Computed values

Calculations on Co$_{4}$Al$_{2}$Si$_{3}$Ge (Cm, No. 8) with LAK yield a density of states within about 0.2 eV of the Fermi level of 0.301 states/eV per atom. Calculations on C15 ZrFe$_{2}$ ((001)-plane biaxial strain: -1.5%, cell clamped out of plane) with PBEsol yield a density of states within about 0.2 eV of the Fermi level of 1.014 states/eV per atom, a spin polarisation near the Fermi level of -17.30 %, a largest spin moment on one atom of 1.611 μB, an energy relative to the unstrained cell of 8.080 meV/atom and a mean in-plane stress, positive in tension of -6.051 GPa. As measured, unstrained ZrFe2 (MgCu2 type, Fd-3m) has an ordered moment of 1.56 μB (for Fe). With LDA, we obtain for NbRu$_{2}$RhAl$_{2}$ (P4mm, No. 99) a density of states within about 0.2 eV of the Fermi level of 0.501 states/eV per atom. Calculations on MgZrPd (P$\bar{6}$2m, No. 189) with r2SCAN yield a density of states within about 0.2 eV of the Fermi level of 0.800 states/eV per atom, a shear modulus (Hill average) of 26.37 GPa, a Young's modulus (Hill average) of 73.18 GPa, an elastic constant C11 of 140.6 GPa, an elastic constant C12 of 90.38 GPa and an elastic constant C13 of 100.7 GPa. With r2SCAN, we obtain for Nb$_{8}$V (I4/mmm, No. 139) a density of states within about 0.2 eV of the Fermi level of 1.430 states/eV per atom. With TM, we obtain for Sc$_{5}$RhZn$_{4}$ (P4/mmm, No. 123) a density of states within about 0.2 eV of the Fermi level of 0.796 states/eV per atom. With HSE06, we obtain for Ta$_{4}$Co$_{3}$Ni (Amm2, No. 38) a density of states within about 0.2 eV of the Fermi level of 0.563 states/eV per atom. With r²SCAN+D3(BJ), we obtain for ZnGaSnBi$_{3}$ (Imm2, No. 44) a density of states within about 0.2 eV of the Fermi level of 0.099 states/eV per atom. Calculations on LuFeC$_{2}$ (P4/nmm, No. 129) with HSE06 yield a density of states within about 0.2 eV of the Fermi level of 0.281 states/eV per atom, a spin polarisation near the Fermi level of 9.07 % and a largest spin moment on one atom of 2.091 μB. Calculations on Zr2NiGeSi (C2/m) (+1.2% biaxial strain in the (001) plane) with HSE06 yield a density of states within about 0.2 eV of the Fermi level of 0.404 states/eV per atom, an energy relative to the unstrained cell of 3.977 meV/atom and a mean in-plane stress, positive in tension of 3.239 GPa. With HSE12s, we obtain for YHf$_{2}$Al$_{4}$ (I4/mmm, No. 139) a density of states within about 0.2 eV of the Fermi level of 0.568 states/eV per atom. Calculations on VWZn (P3m1, No. 156) with BEEF-vdW yield a density of states within about 0.2 eV of the Fermi level of 0.810 states/eV per atom and a mean Fermi velocity of 2.867 10⁵ m/s. With PBEsol, we obtain for Sc$_{4}$Pt$_{2}$CoNi (R$\bar{3}$m, No. 166) (pressurized to 8 GPa) a density of states within about 0.2 eV of the Fermi level of 0.614 states/eV per atom. Calculations on face-centered cubic Pt (uniaxially strained by -3.6% along [001]) with HSE06 (remark: doubtful: the run may have ended in a false, metastable or unconverged electronic or spin state) yield a density of states within about 0.2 eV of the Fermi level of 1.294 states/eV per atom and a mean Fermi velocity of 5.797 10⁵ m/s. With HSE06, we obtain for RuPd2Si4 (R-3m) (on the lattice of RuNi2Si4) a density of states within about 0.2 eV of the Fermi level of 0.274 states/eV per atom. Calculations on Ti$_{2}$Ag$_{5}$ (I4/mmm, No. 139) with WC yield a density of states within about 0.2 eV of the Fermi level of 0.443 states/eV per atom. With HSE03, we obtain for Mg$_{4}$RhPd$_{2}$Ag (R$\bar{3}$m, No. 166) (biaxially strained by +3% in the (11$\bar{2}$0) plane) a density of states within about 0.2 eV of the Fermi level of 0.373 states/eV per atom. Calculations on Y$_{4}$Rh$_{2}$Co$_{2}$BC (I4/mmm, No. 139) (-1.5% [001] uniaxial strain, lateral dimensions fixed) with r2SCAN yield a density of states within about 0.2 eV of the Fermi level of 0.359 states/eV per atom, a spin polarisation near the Fermi level of -13.86 % and a largest spin moment on one atom of 0.961 μB. With r2SCAN, we obtain for Y$_{6}$In$_{2}$CN (P4/mmm, No. 123) a density of states within about 0.2 eV of the Fermi level of 0.325 states/eV per atom. Calculations on NbRuCoAl (Pmmm, No. 47) with HSE06 yield a density of states within about 0.2 eV of the Fermi level of 0.326 states/eV per atom, a spin polarisation near the Fermi level of 70.95 %, a shear modulus (Hill average) of 106.5 GPa, a Young's modulus (Hill average) of 270.8 GPa, a largest spin moment on one atom of 1.635 μB and a Poisson's ratio (Hill average) of 0.272. With WC, we obtain for Hf6InGaN (P3m1) a density of states within about 0.2 eV of the Fermi level of 0.961 states/eV per atom. With r2SCAN, we obtain for ScHfBi (I4/mmm, No. 139) a density of states within about 0.2 eV of the Fermi level of 0.898 states/eV per atom. With HSE06, we obtain for TaNi$_{4}$Al$_{5}$ (P4/mmm, No. 123) ((001)-plane biaxial strain: +1.5%, cell clamped out of plane) a density of states within about 0.2 eV of the Fermi level of 0.236 states/eV per atom. Calculations on ordered BaIn$_{2.5}$Al$_{1.5}$ (P$\bar{4}$m2, No. 115) with PBEsol (remark: doubtful) yield a density of states within about 0.2 eV of the Fermi level of 0.283 states/eV per atom. With BEEF-vdW, we obtain for Ti$_{3}$SiB (Cmcm, No. 63) (pressurized to 6 GPa) a density of states within about 0.2 eV of the Fermi level of 0.713 states/eV per atom. With HSE06, we obtain for Pt$_{2}$Si$_{3}$ (P6$_{3}$/mmc, No. 194) (pressurized to 12 GPa) a density of states within about 0.2 eV of the Fermi level of 0.193 states/eV per atom. With BLYP, we obtain for Hf$_{2}$PdN (Cmcm, No. 63) (uniaxially strained by +3% along [100]) a density of states within about 0.2 eV of the Fermi level of 0.645 states/eV per atom. With LDA, we obtain for MgIrZn2O6 (R3) (at 5 GPa) a density of states within about 0.2 eV of the Fermi level of 0.606 states/eV per atom. With AM05+SOC, we obtain for MnNi$_{6}$In (P4/mmm, No. 123) a density of states within about 0.2 eV of the Fermi level of 1.059 states/eV per atom, a largest spin moment on one atom of 3.030 μB and a largest orbital moment on one atom, in size of 0.018 μB. With PBEsol, we obtain for MoCo$_{2}$Ti (I4/mmm, No. 139) (pressurized to 10 GPa) a density of states within about 0.2 eV of the Fermi level of 1.047 states/eV per atom and a mean Fermi velocity of 3.571 10⁵ m/s. Calculations on 1T-WSe2 (P-3m1) with r²SCAN-L yield a density of states within about 0.2 eV of the Fermi level of 0.434 states/eV per atom and a mean Fermi velocity of 3.919 10⁵ m/s. Calculations on La2PdAs2 (P63/mmc) (at 1.5 GPa) with vdW-DF-cx yield a density of states within about 0.2 eV of the Fermi level of 0.213 states/eV per atom.